{"compound": "Co2Ta", "space_group": "Fd-3m", "system": "point defect Re_Ta, 1-in-8 replacement", "method": "DFT-r2SCAN", "remark": "doubtful: it includes the strain energy of another functional's geometry", "ΔE_sub [eV]": 0.2}
{"compound": "CdZn3Te4", "space_group": "R3m", "method": "PBEsol+D3", "computed lowest direct bandgap [eV]": 0.887}
{"compound": "Ta2ScLuO8", "space_group": "P2", "method": "DFT-r2SCAN", "average distance from Sc to its 6 nearest neighbors [Å]": 2.143, "average distance from Lu to its 6 nearest neighbors [Å]": 2.217}
{"compound": "AlIn2ScN4", "space_group": "R3m", "system": "point defect Ge_Al, 1-in-4 replacement", "method": "BEEF-vdW", "computed maximum gap around the Fermi energy [eV]": 0.721, "computed gap between the highest occupied and lowest unoccupied levels [eV]": 0.000}
{"compound": "Pb5Co2Gd2Si", "space_group": "Amm2", "method": "DFT-PBEsol", "density ρ [g/cc]": 10.67, "average nearest-neighbor distance ⟨d_NN⟩ [Å]": 2.572, "lattice constant a [Å]": 6.680, "length of lattice vector b [Å]": 6.649, "unit-cell parameter c [Å]": 10.49, "mean nearest-neighbour distance of Si [Å]": 2.130}
{"compound": "NbCs2Br2I4", "space_group": "I4/mmm", "system": "point defect Ta_Nb, 1-in-4 replacement", "method": "PET-OMat-S (machine-learned potential)", "ΔE_sub [eV]": 0.0}
{"compound": "Rh3Ti", "space_group": "P63/mmc", "system": "(10-10) facet, d_slab = 9.4 Å", "method": "DFT-r2SCAN", "average nearest-neighbor distance ⟨d_NN⟩ [Å]": 2.621, "film thickness t from the outermost nuclear positions [Å]": 7.704, "minimum interatomic distance [Å]": 2.574}
{"compound": "Cd2KCsP2", "space_group": "P-3m1", "method": "DFT-r2SCAN", "lattice constant a [Å]": 4.417, "unit-cell parameter c [Å]": 10.74}
{"compound": "orthorhombic Co2Si", "method": "PBEsol+DMFT", "largest lasting magnetic moment of any d shell in the paramagnetic regime [Bohr magnetons]": 0.284, "maximum short-time (τ = 0) d-shell moment [Bohr magnetons]": 1.406, "quasiparticle mass enhancement": 1.554}
{"compound": "AsP", "space_group": "P3m1", "system": "neutral P vacancy, 36-atom cell", "method": "HSE06+D3(BJ)", "average DOS within approximately ±0.4 eV of the Fermi level [states/eV per atom]": 0.167}
{"compound": "VMg2I6", "space_group": "P-31m", "method": "PBEsol+SOC", "magnetization M [μ_B/atom]": 0.3}
{"compound": "BaCsTeF", "space_group": "P4/nmm", "method": "DFT-PBEsol", "lattice constant a [Å]": 4.940, "unit-cell parameter c [Å]": 10.72, "density ρ [g/cc]": 5.293, "average nearest-neighbor distance ⟨d_NN⟩ [Å]": 3.120, "average distance from Ba to its 4 nearest neighbors [Å]": 2.685}